DFT results

## barium triselenide (BaSe3) in P-421m, uniaxial ε_[100] = +3%, ε_⊥ = 0
GGA-PBEsol results
elastic strain energy: 4.029 meV/atom
uniaxial stress (tension positive): 1.580 GPa